DFT results

Crystal, Symmetry, Theory, net spin moment [Bohr magnetons per atom]
W2Cr3Ge, R-3m, DFT-r2SCAN, 0.02